Simulation summary

* dissociation of adsorbed SiH2I2 into adsorbed SiHI2 and H on Br-covered, Si-terminated tetragonal MoSi2(112) (6.5 Br nm⁻²), surface cell area 1.24 nm²: rev-vdW-DF2 (remark: not checked against measurements; the surface itself rearranges; the layer rearranges into a higher form than its reference, and a lower one may exist; the layer has a lower arrangement that the search missed) ΔE of reaction with adsorbates at infinite separation 0.08 eV
* 2×1-reconstructed Si(100) slab with both atoms of every dimer singly Cl-terminated, C atom (in C13H17HfO; bonded to 3 C and Hf; one of 2 alike) of reacted Hf(MeCp)2Me(OMe) (split into C13H17ClHfO (with Cl from the slab, with no bond to the surface) and CH3 (on Si)), θ = 0.42 nm⁻²: HSE06 ΔSCF on r2SCAN+rVV10 geometries (remark: its lab check passed, but had no case like this; other products may be lower) C 1s BE (vs. E_vac of the adsorbate-free surface, one-point calibration to experiment) 289.58 eV
* amorphous InGaZnO4 with 6.9 OH per nm², O atom (in C4H13N2OTi; bonded to H and Ti; donating an H bond to O) of the adsorbed product of the step O-Ti(NMe2)3* + H2O → O-Ti(NMe2)2(OH)* + HNMe2 (earlier: Ti(NMe2)4 binds at O-H and loses NMe2 as HNMe2), coverage 0.86 per nm²: PBEsol ΔSCF on r2SCAN+rVV10 geometries (remark: not checked against measurements; one small patch, and a learned potential made the glass; the surface is metastable, as it has a lower form; the product may have lower forms) EB(O 1s) − EB(O 1s of O bonded to 2 H in gas-phase H2O) -4.47 eV
* cubic Al2Pt (space group Fm-3m, #225), Pt-site W, chemical potentials bounded by the elemental phases or spontaneous vacancy formation, competing compounds not considered: r²SCAN (remark: not checked against measurements) defect formation energy of dissolved W, Pt-rich chemical potentials, bulk W reference 5.30 eV, defect formation energy of dissolved W, Al-rich chemical potentials, bulk W reference 2.40 eV
* α-Al2O3 (space group R-3c, #167), vacant O site complexed with Al-site Ga, charge -1, spin 1/2, about C1 symmetry, nucleus: O with 4 Al at 1.85 to 2.01 Å, 2.95 Å from the atom with the most spin: HSE integrated p spin density inside the atomic PAW sphere 0.016 electrons
* amorphous Ga-Zn-O with Ga:Zn = 1:1, O atom (neighbours Ga at 1.87 Å (which has 4 O), Ga at 1.89 Å (4 O), Ga at 1.91 Å (3 O); 2.98 Å from the defect) at an O vacancy (charge 0; the missing O was bonded to 1 Ga and 2 Zn; nearest metals Ga at 1.4 Å, Zn at 1.5 Å, Zn at 1.8 Å, Ga at 3.3 Å and Ga at 3.4 Å): r2SCAN with a full core hole (remark: such values missed their lab check; a learned potential made the glass) O K-edge absorption onset shift relative to the same atom without the defect -0.63 eV, O K-edge XAS spectral centroid relative to that of the same atom in the absence of the defect 0.04 eV
* wurtzite ZnO (space group P63mc), vanadium (V, which isn't a vacancy) on Zn's site, charge +1, spin 1, about C3v symmetry, nucleus: V with 4 O at 1.91 to 1.92 Å, part of the defect and with the most spin: r2SCAN on HSE06 geometries (remark: not checked against measurements) CQ(⁵¹V) -0.10 MHz
* elementary step MoO2Cl2* → MoOCl2* + O* on CO-covered Mo(321) with 7.2 preadsorbed CO per nm², surface cell area 1.11 nm²: harmonic transition-state theory on rev-vdW-DF2 (remark: this method missed its lab check on clean surfaces' barriers; the layer rearranges into a higher form than its reference, and a lower one may exist; may be too fast, as any rise to the separated fragments isn't counted) log10 of the reactive sticking coefficient at 300 °C, neglecting site blocking by the layer 0.0